DFT results

Calculations on Pb$_{2}$CPNIBr [Pm] with HLE17 yield a m$_{h}$* (harmonic average over directions) of 0.982 m_e.
With PBEsol, we obtain for corundum-type gallium(III) oxide (+2.4% biaxial strain in the (10-10) plane, other dimensions held) (remark: doubtful) a m$_{h}$* (harmonic average over directions) of 1.290 m_e.
Calculations on C$_{6}$H$_{18}$B$_{3}$Cl$_{6}$N$_{3}$Pb$_{3}$ [R3c] with r2SCAN+D3(BJ) (remark: doubtful) yield a m$_{h}$* (harmonic average over directions) of 1.894 m_e.
Calculations on H4MnAs3NS6 [R3] (+2.25% biaxial strain in the (0001) plane) with HSE06 (remark: doubtful) yield a m$_{h}$* (harmonic average over directions) of 3.133 m_e.
Calculations on the radium strontium lead arsenide RaSr$_{2}$Pb$_{6}$As$_{6}$ [P$\bar{3}$1m] with r2SCAN yield a m$_{h}$* (harmonic average over directions) of 0.852 m_e.
Calculations on In$_{2}$Ga$_{2}$GeO$_{8}$ [C2/m] (-3% biaxial strain in the (001) plane) with r2SCAN (remark: doubtful) yield a m$_{h}$* (harmonic average over directions) of 4.638 m_e.
With LDA, we obtain for Li$_{2}$Ba$_{2}$SbBi [P$\bar{6}$m2] (+1.5% shear strain between [0001] and [11-20]) a m$_{h}$* (harmonic average over directions) of 0.173 m_e.
With r2SCAN, we obtain for ordered TlBr$_{0.8}$I$_{0.2}$ [C2/m] (+3% biaxial strain in the (001) plane) a m$_{h}$* (harmonic average over directions) of 0.450 m_e, an E$_{strain}$ of 4.275 meV atom⁻¹ and an average in-plane stress (tensile positive) of 0.610 GPa.
Calculations on BaMgS2 [Pmmn] with PBEsol yield a m$_{h}$* (harmonic average over directions) of 0.564 m_e, a polycrystalline shear modulus in the Voigt-Reuss-Hill approximation of 26.99 GPa, a polycrystalline Young's modulus (Hill) of 69.31 GPa, a Poisson's ratio from the Hill-averaged bulk and shear moduli of 0.284 and an isotropic aggregate V$_{P}$ of 4.852 km s⁻¹.
With PBEsol, we obtain for the scandium indium sulfide ScInS$_{2}$ [P6$_{3}$/mmc] (remark: doubtful: the gap is so narrow that the bands may be inverted) a m$_{h}$* (harmonic average over directions) of 0.253 m_e.
Calculations on ordered Rb$_{0.5}$K$_{0.5}$Br$_{0.5}$I$_{0.5}$ [P4/mmm] with PBEsol yield a m$_{h}$* (harmonic average over directions) of 1.120 m_e, a polycrystalline shear modulus in the Voigt-Reuss-Hill approximation of 6.40 GPa, a polycrystalline Young's modulus (Hill) of 16.46 GPa, a stiffness matrix element C11 of 21.78 GPa and a stiffness matrix element C12 of 13.91 GPa.
With PBEsol, we obtain for CuGa$_{2}$PS$_{2}$ [I$\bar{4}$m2] (+4.5% uniaxial strain along [001], other dimensions held) a m$_{h}$* (harmonic average over directions) of 0.216 m_e.
With LDA, we obtain for BAl$_{3}$As$_{2}$P$_{2}$ [Pm] (remark: doubtful) a m$_{h}$* (harmonic average over directions) of 0.426 m_e.
With mTASK, we obtain for ordered Ba$_{0.25}$Sr$_{0.75}$Se$_{0.25}$Te$_{0.75}$ [Amm2] a m$_{h}$* (harmonic average over directions) of 0.523 m_e.
With LDA, we obtain for Sr2CoNbO6 [Fm-3m] (remark: doubtful) a m$_{h}$* (harmonic average over directions) of 2.905 m_e.
With HSE06, we obtain for the calcium zirconium tin oxide Ca$_{2}$ZrSnO$_{6}$ [Pmm2] (on the lattice of Pb2ZrSnO6) (remark: doubtful) a m$_{h}$* (harmonic average over directions) of 1.544 m_e.
With r2SCAN, we obtain for the lanthanum tin bismuth oxide LaSn$_{2}$BiO$_{6}$ [R$\bar{3}$] (on the lattice of LaSn2TaO6) a m$_{h}$* (harmonic average over directions) of 1.414 m_e.
With r2SCAN+rVV10, we obtain for the potassium magnesium bismuth iodide KMgBiI$_{6}$ [P312] (+1% biaxial strain in the (0001) plane) (remark: doubtful) a m$_{h}$* (harmonic average over directions) of 1.895 m_e.
With LMBJ, we obtain for As2SO2 [C2] (+4.5% biaxial strain in the (001) plane, other dimensions held) a m$_{h}$* (harmonic average over directions) of 1.592 m_e.
With rVV10, we obtain for C4H6N4O3S2 [P-1] (at 1 GPa) (remark: doubtful) a m$_{h}$* (harmonic average over directions) of 4.972 m_e.
With r2SCAN+D3(BJ), we obtain for C$_{6}$H$_{4}$Br$_{2}$O$_{2}$S [Pc] (+2% biaxial strain in the (001) plane) a m$_{h}$* (harmonic average over directions) of 5.449 m_e, an E$_{strain}$ of 0.501 meV atom⁻¹ and an average in-plane stress (tensile positive) of 0.302 GPa.
Calculations on Ag$_{2}$CdGeS$_{3}$Te [P1] with r2SCAN yield a m$_{h}$* (harmonic average over directions) of 0.736 m_e and a ΔE relative to the Cm configuration of 5.803 meV atom⁻¹.
With rev-vdW-DF2, we obtain for Se (selenium) [C2/c] a m$_{h}$* (harmonic average over directions) of 0.485 m_e. In the lab, Se (trigonal, P3121) shows a hole mass of 1.4 m_e (density-of-states).
Calculations on ordered AlP$_{0.625}$As$_{0.375}$ [Pm] with SOGGA11 yield a m$_{h}$* (harmonic average over directions) of 0.307 m_e and a relative energy vs. the Amm2 ordering with 38% heteroatomic pairs of -0.554 meV atom⁻¹.
Calculations on KLaHf2O6 [P4/mmm] with LDA (remark: doubtful) yield a m$_{h}$* (harmonic average over directions) of 1.558 m_e.
Calculations on the strontium yttrium fluoride SrYF$_{5}$ [P4/mmm] with r2SCAN (remark: doubtful) yield a m$_{h}$* (harmonic average over directions) of 3.664 m_e.
With vdW-DF-cx, we obtain for Cd$_{2}$ZnSSe$_{2}$ [Cmc2$_{1}$] (+1.2% uniaxial strain along [100]) a m$_{h}$* (harmonic average over directions) of 0.286 m_e.
Calculations on RbLi2BrCl2 [Immm, orthorhombic] (-0.8% axial strain in the [010] direction) with PBEsol (remark: doubtful) yield a m$_{h}$* (harmonic average over directions) of 1.099 m_e.
With optB88-vdW, we obtain for ordered PbSnMg$_{0.5}$Cd$_{0.5}$S$_{3}$ [C2] a m$_{h}$* (harmonic average over directions) of 0.281 m_e.
With r2SCAN+D3(BJ), we obtain for ordered Ga$_{0.2}$Al$_{0.8}$P$_{0.2}$As$_{0.8}$ [Imm2] a m$_{h}$* (harmonic average over directions) of 0.262 m_e.
With PBEsol, we obtain for beta-Al2TiO5 [Cmcm] (+2.4% biaxial strain in the (001) plane, other dimensions held) a m$_{h}$* (harmonic average over directions) of 0.983 m_e, an E$_{strain}$ of 15.96 meV atom⁻¹ and an average in-plane stress (tensile positive) of 10.32 GPa.
Calculations on YScAl4N6 [Pm] (+2.4% uniaxial strain along [001]) with PBEsol yield a m$_{h}$* (harmonic average over directions) of 0.460 m_e, an E$_{strain}$ of 7.968 meV atom⁻¹ and a uniaxial stress (+ tensile, − compressive) of 10.74 GPa.